Simulation summary

With MACE-MPA-0 (machine-learned potential), we obtain for ZrTa2C2Si (P-3m1, No. 164) a softest optical mode frequency at q = 0 (negative if unstable) of 71.38 cm⁻¹.
Calculations on Sc6InN7 (C2/m) with MACE-MPA-0 (machine-learned potential) yield a softest optical mode frequency at q = 0 (negative if unstable) of 143.1 cm⁻¹.
Calculations on TlGaAlP3 (Imm2, No. 44) with MACE-MPA-0 (machine-learned potential) yield a softest optical mode frequency at q = 0 (negative if unstable) of 57.88 cm⁻¹.
With DFT-PBE, we obtain for AgCuNiBi (F-43m) a softest optical mode frequency at q = 0 (negative if unstable) of 80.98 cm⁻¹.
With PET-OMAD-S+D3(BJ) (machine-learned potential), we obtain for BaPbTi2O6 (Fm-3m, No. 225) a softest optical mode frequency at q = 0 (negative if unstable) of -125.6 cm⁻¹.
Calculations on ordered CdSe0.25Te0.75 (P3m1, No. 156) (+1% isotropic strain within the (0001) plane) with MACE-MPA-0 (machine-learned potential) yield a softest optical mode frequency at q = 0 (negative if unstable) of 23.35 cm⁻¹.
With MACE-MPA-0+D3(BJ) (machine-learned potential), we obtain for CaTiO3 (P4mm, No. 99) (remark: doubtful: it relaxed to a cell whose proportions differ from the given one's by over 8%) a softest optical mode frequency at q = 0 (negative if unstable) of 124.9 cm⁻¹.
Calculations on BaAl2ZrO6 (P4/mmm) with DFT-PBEsol yield a softest optical mode frequency at q = 0 (negative if unstable) of -254.9 cm⁻¹ and a relative permittivity εr (electronic contribution, averaged over directions) of 5.570.
With DFT-PBE, we obtain for Na2PbO2 (C2/c, No. 15) a softest optical mode frequency at q = 0 (negative if unstable) of -82.35 cm⁻¹, a relative permittivity εr (electronic contribution, averaged over directions) of 4.201 and a directionally averaged long-wavelength refractive index of 2.050.
Calculations on CdS (P6_3mc, No. 186) (at the lattice parameters of CdSe) with DFT-PBE yield a softest optical mode frequency at q = 0 (negative if unstable) of 49.33 cm⁻¹.
With PET-OMAD-S (machine-learned potential), we obtain for Sn3SeTe2 (P-3m1) (at 4 GPa) a softest optical mode frequency at q = 0 (negative if unstable) of 70.31 cm⁻¹.
With PET-OMat-S+D3(BJ) (machine-learned potential), we obtain for ordered In0.4Ga0.6P (R3m, No. 160) a softest optical mode frequency at q = 0 (negative if unstable) of 39.92 cm⁻¹.
With SevenNet-l3i5 (machine-learned potential), we obtain for ordered OsGe0.25Si0.75 (R3, No. 146) a softest optical mode frequency at q = 0 (negative if unstable) of 85.72 cm⁻¹.
Calculations on RuCoAl2 (Fm-3m, No. 225) (uniaxial strain ∥ [111]: -2.4%) with PET-OMat-S (machine-learned potential) yield a softest optical mode frequency at q = 0 (negative if unstable) of 209.8 cm⁻¹.
Calculations on Ru4PtNi3 (P4/mmm, No. 123) with PET-OMat-S (machine-learned potential) yield a softest optical mode frequency at q = 0 (negative if unstable) of 103.4 cm⁻¹.
Calculations on ScIn3N4 (Pm-3m) (-3% biaxial strain in the (001) plane) with DFT-PBE yield a softest optical mode frequency at q = 0 (negative if unstable) of -56.85 cm⁻¹.
With SevenNet-l3i5 (machine-learned potential), we obtain for CuBiH4 (Cmmm, No. 65) (remark: doubtful: it relaxed to a cell whose proportions differ from the given one's by over 8%) a softest optical mode frequency at q = 0 (negative if unstable) of -29.18 cm⁻¹.
With PET-OMat-S (machine-learned potential), we obtain for Fe2CoMn (Cmcm, No. 63) a softest optical mode frequency at q = 0 (negative if unstable) of 145.5 cm⁻¹.
Calculations on TaWAl6 (P-6m2, No. 187) with PET-OMat-S (machine-learned potential) yield a softest optical mode frequency at q = 0 (negative if unstable) of -106.9 cm⁻¹.
Calculations on ordered AlP0.5As0.25Sb0.25 (Pmm2, No. 25) (-2% isotropic strain within the (010) plane) with DFT-r2SCAN yield a softest optical mode frequency at q = 0 (negative if unstable) of 75.30 cm⁻¹.
With DFT-PBEsol, we obtain for InCl (Cmcm, No. 63) (uniaxial strain ∥ [010]: -2.4%) a softest optical mode frequency at q = 0 (negative if unstable) of 23.62 cm⁻¹.
Calculations on RuAl2 (P-3m1, No. 164) (at the lattice parameters of CoAl2) with DFT-PBEsol (remark: doubtful: differences from other cells or methods may come from unequal k-meshes, smearings or other settings) yield a softest optical mode frequency at q = 0 (negative if unstable) of 192.8 cm⁻¹.
Calculations on a sheet of MoTe2 (+1.2% uniaxial strain along a shortest lattice vector) with Stillinger-Weber (force field) yield a softest optical mode frequency at q = 0 (negative if unstable) of 116.8 cm⁻¹.
With MACE-MPA-0 (machine-learned potential), we obtain for HgLu2O4 (I4/mmm, No. 139) a softest optical mode frequency at q = 0 (negative if unstable) of -234.7 cm⁻¹.
Calculations on ordered Ba0.5Ca0.5CO3 (R-3m, No. 166) with DFT-PBEsol yield a softest optical mode frequency at q = 0 (negative if unstable) of -105.3 cm⁻¹, a relative permittivity εr (electronic contribution, averaged over directions) of 2.848, a directionally averaged long-wavelength refractive index of 1.688 and a refractive index difference ne − no of -0.202. Experiment gives Ba0.5Ca0.5CO3 (alstonite) a refractive index of 1.671 (single crystal, at 589 nm, middle principal value, natural crystal, Alston).
Calculations on an atomically thin sheet of InSbSTe2 (at the lattice parameters of BiSbSTe2) with MACE-MPA-0 (machine-learned potential) yield a softest optical mode frequency at q = 0 (negative if unstable) of 16.91 cm⁻¹.
With SevenNet-0 (machine-learned potential), we obtain for Ta8Nb2B5 (C2/m) a softest optical mode frequency at q = 0 (negative if unstable) of 44.48 cm⁻¹.
Calculations on half-Heusler HfPdSn with DFT-r2SCAN yield a softest optical mode frequency at q = 0 (negative if unstable) of 151.1 cm⁻¹.
With PBE+D3(BJ), we obtain for ordered MoSe1.5Te0.5 (P3m1, No. 156) (-2% isotropic strain within the (0001) plane) a softest optical mode frequency at q = 0 (negative if unstable) of 31.50 cm⁻¹.
Calculations on HfMoS4 (P-6m2, No. 187) with DFT (LDA) yield a softest optical mode frequency at q = 0 (negative if unstable) of 27.15 cm⁻¹.
Calculations on ordered Al0.75Ga0.25P0.5As0.5 (Fmm2, No. 42) with DFT-PBEsol yield a softest optical mode frequency at q = 0 (negative if unstable) of 98.67 cm⁻¹.
Calculations on LiCaGaAs2 (P3m1, No. 156) (-2.4% isotropic strain within the (0001) plane) with SevenNet-l3i5+D3(BJ) (machine-learned potential) yield a softest optical mode frequency at q = 0 (negative if unstable) of 77.89 cm⁻¹.